Relaxed structures from a DFT study of interstitial H near the interface of Si3N4 on the polar faces of Al0.25Ga0.75N

They can include metastable forms and reference structures, such as a clean host or a free molecule. Learned potentials proposed many of the starting structures, and made any amorphous part.

A periodic cell (Al40Ga110H43N292Si100, charge +1), relaxed in HSE06:
585
Lattice="11.0371 11.4701 0 -11.9201 11.4701 0 -0.3003 -0.2072 23.7841" pbc="T T T"
H 7.294 10.32 0.019
N -1.723 12.688 0.427
N 0.047 6.622 0.53
N 9.756 12.664 0.474
N -0.402 18.107 0.528
N -3.976 10.413 0.553
N -2.305 4.393 0.682
N -4.94 13.463 0.737
N -2.744 15.889 0.675
N 0.748 3.518 0.836
N 2.128 8.899 0.839
N -0.898 9.671 0.788
N -7.219 11.076 0.784
N 4.307 11.075 0.771
N 6.552 13.446 0.8
N -8.102 14.184 0.836
N 3.398 14.185 0.834
N 0.32 15.004 0.835
N -5.833 16.494 0.76
N 5.652 16.492 0.763
N 1.672 20.366 0.837
N -1.36 21.152 0.825
N -3.153 7.345 0.926
N -6.24 8.042 0.882
N 5.246 8.043 0.912
N 1.199 11.887 0.936
N -3.616 18.846 0.912
N 3.102 5.804 0.954
N 7.47 10.42 1.006
N -10.288 11.886 0.953
N 2.664 17.279 0.957
Al -2.255 10.931 1.206
Ga -3.103 14.005 1.238
Ga 8.302 13.961 1.249
Ga -1.329 7.848 1.323
Al 9.249 10.969 1.321
Ga -5.36 11.61 1.284
Al -0.012 13.154 1.346
Ga -1.781 19.334 1.333
Al 0.398 1.675 1.358
Ga -0.533 4.868 1.395
Ga -3.643 5.564 1.444
Ga 1.789 7.052 1.371
Ga -4.462 8.671 1.398
Al 0.845 10.19 1.411
Ga 6.097 11.744 1.426
Ga 2.927 12.364 1.431
Ga -6.307 14.712 1.423
Ga 5.254 14.66 1.4
Ga -0.95 16.362 1.392
Ga -4.088 17.058 1.442
Al 4.332 17.738 1.444
Ga 1.349 18.518 1.374
Al 0.392 21.659 1.422
Ga 2.557 4.104 1.46
Al 4.756 6.281 1.455
Ga 6.987 8.636 1.546
Ga -7.589 9.306 1.491
Ga 3.901 9.332 1.496
Ga -8.576 12.366 1.46
Ga 2.157 15.568 1.464
N -2.271 10.931 3.138
N 9.227 10.936 3.237
N -5.372 11.671 3.236
N -3.148 13.979 3.195
N 0.359 1.754 3.274
N -0.514 4.846 3.307
N -1.369 7.843 3.279
N -4.527 8.64 3.341
N 0.86 10.079 3.315
N -0.09 13.228 3.252
N 8.351 13.984 3.256
N -6.25 14.777 3.338
N -0.959 16.315 3.3
N -1.819 19.309 3.291
N 0.42 21.546 3.328
N 2.575 4.055 3.404
N -3.653 5.545 3.366
N -6.647 6.33 3.362
N 4.826 6.324 3.371
N 1.733 7.112 3.365
N -7.582 9.32 3.408
N 3.896 9.319 3.419
N 6.084 11.674 3.372
N -8.427 12.429 3.39
N 3.049 12.424 3.377
N 5.221 14.79 3.357
N 2.135 15.525 3.404
N -4.097 17.016 3.358
N 1.291 18.581 3.366
N 6.947 8.611 3.452
Al 3.038 5.831 3.925
Ga -3.157 7.356 3.932
Ga -0.938 9.649 3.897
Ga -4.023 10.428 3.917
Ga -10.239 11.913 3.926
Ga 1.245 11.916 3.911
Ga -1.828 12.693 3.896
Ga 9.655 12.712 3.946
Ga -4.926 13.457 3.91
Ga 6.557 13.482 3.932
Ga -2.719 15.759 3.938
Al 2.605 17.302 3.918
Ga -1.375 21.117 3.933
Ga 0.798 3.52 3.969
Ga -2.277 4.287 3.953
Ga -0.034 6.607 3.99
Al -6.246 8.084 3.974
Al 5.215 8.079 4.016
Al 2.136 8.854 3.993
Ga 7.452 10.435 3.973
Ga -7.119 11.141 3.992
Ga 4.344 11.143 4.035
Ga -8.029 14.224 3.996
Ga 3.465 14.223 3.989
Ga 0.363 14.991 3.96
Al -5.83 16.527 3.973
Al 5.649 16.525 3.972
Ga -0.474 18.079 3.993
Ga -3.589 18.815 3.979
Al 1.697 20.323 3.995
N 2.998 5.842 5.847
N -1.83 12.692 5.849
N 2.56 17.314 5.842
N -1.38 1.226 5.896
N 0.775 3.543 5.92
N -2.226 4.301 5.901
N -0.034 6.559 5.937
N -3.15 7.368 5.877
N -6.274 8.132 5.859
N 5.191 8.125 5.893
N -9.311 8.851 5.892
N 2.161 8.851 5.893
N -0.95 9.656 5.852
N -4.058 10.457 5.87
N 7.423 10.452 5.922
N -7.096 11.13 5.946
N -10.224 11.929 5.893
N 1.25 11.93 5.88
N -4.934 13.416 5.865
N 6.547 13.427 5.902
N -8.023 14.221 5.927
N 3.454 14.219 5.928
N 0.332 15.012 5.91
N -2.671 15.76 5.881
N -5.814 16.504 5.851
N 5.666 16.512 5.855
N -0.473 18.026 5.938
N -3.585 18.825 5.911
N -1.384 21.119 5.881
N 4.367 11.127 5.984
Ga -2.717 2.5 6.516
Ga 2.567 4.052 6.526
Al -0.497 4.802 6.525
Ga -3.605 5.565 6.486
Ga -6.7 6.325 6.504
Ga 4.772 6.317 6.517
Al 1.719 7.094 6.491
Ga -1.373 7.876 6.514
Ga -4.5 8.646 6.487
Ga 6.975 8.642 6.507
Al -7.574 9.363 6.501
Al 3.892 9.363 6.523
Ga -10.645 10.143 6.549
Ga 0.825 10.145 6.537
Ga -2.273 10.915 6.521
Ga 9.211 10.916 6.546
Al -5.369 11.674 6.518
Al 6.106 11.682 6.533
Ga -0.062 13.204 6.541
Ga -3.158 13.96 6.496
Ga -6.25 14.722 6.529
Ga 5.228 14.73 6.533
Ga 2.13 15.522 6.518
Al -0.938 16.268 6.516
Ga -4.047 17.023 6.494
Al 1.283 18.562 6.488
Ga -1.807 19.342 6.534
Ga 0.385 1.737 6.561
Ga -8.46 12.428 6.554
Ga 3.01 12.433 6.562
N -0.488 4.791 8.42
N -3.651 5.559 8.424
N 1.724 7.093 8.38
N -4.531 8.629 8.432
N 6.944 8.623 8.449
N -7.551 9.33 8.395
N 3.92 9.326 8.412
N -5.38 11.683 8.418
N 6.095 11.685 8.436
N -3.165 13.966 8.435
N -0.931 16.257 8.41
N -4.093 17.018 8.426
N 1.286 18.564 8.377
N 0.418 1.7 8.528
N -2.721 2.503 8.456
N 2.612 4.005 8.483
N -6.65 6.319 8.465
N 4.826 6.31 8.473
N -1.377 7.911 8.459
N -10.631 10.188 8.518
N 0.841 10.188 8.509
N -2.271 10.913 8.473
N 9.211 10.913 8.496
N -8.492 12.466 8.515
N 2.979 12.469 8.521
N -0.03 13.168 8.511
N -6.285 14.747 8.482
N 5.19 14.756 8.49
N 2.169 15.478 8.477
N -1.815 19.378 8.473
Ga -2.282 4.314 9.03
Al -5.371 5.037 9.049
Ga -0.043 6.605 9.025
Ga -3.166 7.361 9.014
Al -6.253 8.091 9.023
Al 5.221 8.086 9.029
Ga -2.722 15.774 9.023
Al -5.814 16.498 9.05
Ga -0.479 18.07 9.022
Ga -3.607 18.826 9.015
Ga -1.392 1.236 9.111
Ga 0.842 3.516 9.134
Ga 3.019 5.813 9.094
Ga -9.319 8.856 9.103
Ga 2.151 8.856 9.108
Ga -4.051 10.407 9.081
Ga 7.426 10.407 9.087
Ga -7.164 11.13 9.062
Ga 4.309 11.131 9.064
Ga -1.834 12.701 9.1
Ga -4.938 13.462 9.089
Ga 6.539 13.469 9.092
Al -8.022 14.224 9.101
Al 3.456 14.228 9.1
Ga 0.401 14.983 9.123
Ga 2.584 17.285 9.088
Ga -0.924 9.691 9.182
Al -10.201 11.921 9.163
Al 1.272 11.921 9.159
Ga -1.36 21.162 9.191
N -5.351 5.004 10.946
N -3.138 7.384 10.924
N -6.264 8.087 10.912
N 5.208 8.079 10.916
N -2.725 15.776 10.946
N -5.794 16.464 10.942
N -0.459 18.108 10.945
N -3.579 18.845 10.922
N -2.286 4.317 10.955
N 2.961 5.84 11.041
N -0.024 6.644 10.951
N -4.048 10.41 11.044
N 7.429 10.408 11.049
N -7.208 11.045 11.003
N 4.264 11.044 11.003
N -1.853 12.761 11.043
N -8.018 14.232 11.001
N 3.461 14.234 10.999
N 2.527 17.312 11.035
N -1.412 1.296 11.054
N 0.818 3.498 11.131
N -9.297 8.805 11.072
N 2.174 8.805 11.076
N -10.233 11.921 11.084
N 1.242 11.919 11.081
N -4.882 13.445 11.059
N 6.595 13.45 11.062
N 0.379 14.964 11.119
N -0.925 9.752 11.204
N -1.364 21.222 11.208
Ga -0.514 4.868 11.531
Ga -0.952 16.332 11.52
Al 0.353 1.707 11.646
Al -2.694 2.582 11.58
Ga -3.62 5.625 11.59
Ga -6.694 6.276 11.565
Ga 4.781 6.265 11.56
Ga -1.386 7.9 11.613
Ga -4.496 8.595 11.572
Ga 6.981 8.591 11.563
Al -7.55 9.263 11.602
Al 3.924 9.261 11.6
Ga -5.453 11.633 11.604
Ga 6.022 11.637 11.593
Al -0.088 13.176 11.64
Al -3.133 14.043 11.576
Ga -6.252 14.693 11.63
Ga 5.226 14.7 11.627
Ga -4.06 17.083 11.578
Ga -1.824 19.366 11.601
Al 1.663 7.071 11.679
Ga -8.446 12.433 11.705
Ga 3.032 12.435 11.7
Al 1.228 18.541 11.673
Ga 2.603 4.055 11.787
Ga -2.349 11.024 11.753
Ga 9.129 11.027 11.754
Ga 2.165 15.528 11.779
Ga -10.535 10.115 11.861
Ga 0.939 10.116 11.863
H 0.239 1.507 13.225
H -0.206 12.977 13.219
H -8.22 12.579 13.286
H 3.258 12.589 13.283
N -2.542 2.954 13.387
N 6.972 8.266 13.449
N -5.816 11.489 13.441
N 5.653 11.497 13.426
N -2.975 14.406 13.383
N -1.123 16.663 13.448
N -0.688 5.206 13.461
N -3.404 5.781 13.507
N -6.465 6.116 13.465
N 5.008 6.094 13.457
N -1.497 7.823 13.51
N -4.501 8.293 13.464
N -3.844 17.227 13.492
N 0.946 18.628 13.546
N -1.937 19.275 13.492
N 1.382 7.154 13.554
N -7.422 8.692 13.56
N 4.05 8.681 13.555
N 2.949 4.273 13.667
N -6.345 14.601 13.738
N 5.129 14.613 13.732
N 2.511 15.756 13.657
N -9.906 9.834 13.809
N 1.567 9.829 13.82
N -2.899 11.468 13.815
N 8.575 11.48 13.807
H -0.022 4.542 13.883
Si -2.332 4.573 13.936
H -7.222 9.627 13.946
H 4.258 9.613 13.945
H -5.375 14.861 13.947
H 6.101 14.864 13.944
Si -2.766 16.028 13.925
H -0.457 16 13.87
Si -3.092 7.424 14.031
Si 5.481 7.606 14.041
Si -3.533 18.87 14.002
Si -0.225 6.847 14.127
Si -5.987 7.626 14.061
Si -0.661 18.306 14.109
Si -7.369 16.114 14.222
Si 4.11 16.13 14.216
H 0.452 2.657 14.31
Si 2.376 8.344 14.317
H 0.015 14.119 14.305
Si 1.939 19.818 14.313
H -2.158 10.976 14.363
H 9.316 10.99 14.357
Si -4.518 11.183 14.511
Si 6.954 11.198 14.489
Si -6.295 12.821 14.472
Si 5.168 12.827 14.455
Si -3.074 13.19 14.57
Si 8.398 13.202 14.568
N 0.555 3.394 15.017
N 0.118 14.859 15.009
Si 2.174 3.907 15.135
Si -10.58 10.611 15.102
Si 0.896 10.597 15.119
Si 1.736 15.381 15.123
N -4.648 12.857 15.168
N 6.82 12.863 15.153
N -10.387 12.281 15.381
N 1.086 12.27 15.386
N -0.807 10.647 15.546
N -1.247 22.133 15.519
N -2.276 4.323 15.603
N -2.712 15.783 15.593
N -3.024 7.87 15.747
N -8.546 14.218 15.721
N 2.927 14.218 15.707
N -3.467 19.317 15.71
N -1.378 1.846 15.766
N -5.784 7.673 15.777
N 5.68 7.654 15.753
N -4.882 10.191 15.831
N 6.583 10.18 15.785
N 4.216 11.947 15.769
N -7.246 11.955 15.792
N -1.815 13.308 15.772
N -0.394 6.804 15.884
N 4.256 16.313 15.949
N -0.836 18.254 15.862
Si -0.863 3.467 16.029
N 2.802 8.047 16.012
N -8.67 8.053 16.007
Si -1.298 14.93 16.023
N -7.217 16.305 15.956
Si -0.094 0.816 16.129
Si -0.534 12.277 16.134
Si -8.89 12.654 16.148
Si 2.585 12.656 16.143
H -2.442 5.113 16.209
H -2.878 16.574 16.198
N 1.941 5.255 16.27
Si 7.027 8.589 16.285
N 1.502 16.727 16.255
Si -4.445 8.605 16.357
Si 4.368 7.932 16.747
N -10.205 10.022 16.738
Si -2.124 19.048 16.74
Si -1.68 7.594 16.775
Si -7.109 7.941 16.759
N 1.275 10.017 16.76
Si -6.203 10.873 16.811
Si 5.263 10.869 16.773
Si 4.091 14.822 16.84
H 5.968 13.53 16.924
Si -7.38 14.816 16.854
Si 0.483 5.76 17.02
H -5.495 13.531 16.971
Si 0.046 17.224 17.002
Si 3.438 5.394 17.062
Si 2.996 16.875 17.057
Si -0.817 21.672 17.136
Si -0.371 10.198 17.165
Si -8.977 9.17 17.438
N -7.247 9.587 17.389
N 4.237 9.578 17.381
N -0.417 4.225 17.473
Si 2.506 9.162 17.452
N -0.856 15.685 17.469
N -6.228 13.837 17.616
N 5.243 13.835 17.579
H -4.668 6.059 17.694
H -5.12 17.514 17.703
N -1.201 8.936 17.828
N -9.329 12.826 17.793
N 2.152 12.834 17.789
N -1.635 20.387 17.773
N -0.149 0.316 17.853
N -0.585 11.787 17.865
N -2.525 17.899 17.941
N -2.081 6.449 17.974
N 4.054 6.704 17.956
N 7.072 8.767 18.003
N 6.392 11.593 18.027
N 3.604 18.182 17.959
N 3.504 4.01 18.076
N -4.411 8.782 18.087
N -5.086 11.582 18.103
N 3.055 15.485 18.061
H -9.914 12.103 18.181
H 1.61 12.091 18.2
N 0.154 18.221 18.435
N 0.591 6.761 18.457
H -3.129 13.605 18.456
H 8.308 13.624 18.51
Si -3.559 5.999 18.659
Si 7.354 10.363 18.724
Si -3.994 17.465 18.651
Si -9.233 14.197 18.801
Si 2.237 14.211 18.793
Si -1.423 3.902 18.906
Si -4.163 10.349 18.873
Si -1.856 15.372 18.908
N -1.828 2.217 18.973
Si -6.042 12.747 19.042
Si 5.461 12.755 19.006
N -2.271 13.686 18.995
N -3.126 4.432 19.197
N -9.387 8.855 19.17
N 2.105 8.853 19.195
N -3.567 15.902 19.207
Si -1.357 17.991 19.223
Si -1.123 0.688 19.264
Si -0.918 6.53 19.26
N 8.962 10.68 19.341
Si -1.531 12.173 19.265
N -2.512 10.711 19.433
Si -1.385 9.309 19.529
Si -1.831 20.774 19.467
Si 6.494 8.126 19.566
Si 4.268 6.28 19.672
Si -4.972 8.138 19.672
Si 3.83 17.755 19.676
N 1.325 3.035 19.837
Si 1.602 7.271 19.793
N 4.537 11.408 19.812
N 0.865 14.518 19.824
Si 1.157 18.748 19.775
N -0.543 4.981 19.937
N -6.937 11.386 19.864
N -0.99 16.459 19.937
N -8.067 13.738 19.965
N 3.368 13.77 19.985
N -6.492 16.359 20.049
N 4.977 16.376 20.028
N 2.563 5.865 20.13
N -3.994 6.826 20.129
N 4.891 7.921 20.127
N 2.112 17.341 20.119
N -4.431 18.33 20.104
N -1.61 7.79 20.219
N -6.599 7.912 20.16
N 6.633 9.754 20.167
N 5.953 13.956 20.223
N -2.035 19.253 20.158
Si -4.375 4.057 20.293
N -9.796 11.799 20.348
N -5.497 13.929 20.282
Si -4.814 15.527 20.301
N -4.825 9.732 20.351
Si -9.795 10.068 20.402
Si 1.72 10.069 20.434
N 1.698 11.797 20.365
N -0.494 21.371 20.416
Si 1.129 4.662 20.468
N -0.029 9.9 20.467
Si 0.694 16.151 20.457
Si -7.016 14.82 20.63
Si 4.454 14.841 20.612
Si -6.68 9.723 20.688
Si 4.781 9.744 20.652
Si -8.164 12.182 20.666
Si 3.334 12.208 20.656
Si 1.116 1.602 20.9
Si 0.712 13.096 20.906
H -0.852 22.18 20.937
N -0.498 0.938 20.991
H -0.373 10.716 20.983
H -3.191 11.425 20.987
N -0.912 12.447 21.011
Si -3.234 18.86 21.311
H -0.304 19.711 21.332
Si -2.809 7.304 21.352
N 0.692 7.355 21.404
H 0.148 8.215 21.364
N 0.244 18.853 21.388
N -8.419 9.882 21.516
N 3.139 9.891 21.525
H -4.295 12.38 21.695
Si 7.256 10.095 21.765
N -3.479 11.795 21.912
N -4.128 4.311 22.035
N 7.929 11.745 22.02
N -4.572 15.786 22.052
N 0.785 4.818 22.184
N -1.919 5.982 22.212
N 8.194 8.747 22.177
N 0.354 16.333 22.176
N -2.375 17.522 22.212
N -3.37 8.546 22.329
N -6.108 10.054 22.348
N 5.53 10.148 22.255
H 7.125 12.297 22.334
N 3.629 12.412 22.334
N -7.403 15.086 22.287
N 4.074 15.115 22.27
Si -1.669 1.245 22.376
N 1.657 2.286 22.398
N -1.368 3.02 22.387
H -6.002 6.136 22.393
H 5.445 6.148 22.392
Si -4.389 9.877 22.444
N -7.874 12.398 22.351
Si -2.022 12.827 22.395
N 1.243 13.791 22.397
N -1.782 14.568 22.387
Si -0.163 6.221 22.495
Si -0.603 17.731 22.484
Si -2.52 4.38 22.694
Si -2.954 15.916 22.687
Si -7.574 10.78 22.822
Si 4.053 10.829 22.806
Si -6.169 16.232 22.785
Si 5.33 16.217 22.792
Si 0.361 3.344 22.896
Si -8.53 13.872 22.9
Si 2.997 13.888 22.898
Si -0.029 14.863 22.899
H -5.345 13.305 23.508
H -6.572 7.87 23.646
H 1.901 8.679 23.603
H -1.196 9.411 23.552
H 1.433 20.14 23.6
H -1.71 20.93 23.587
H -3.473 7.311 23.692
H 4.975 7.895 23.677
H -3.97 18.815 23.688
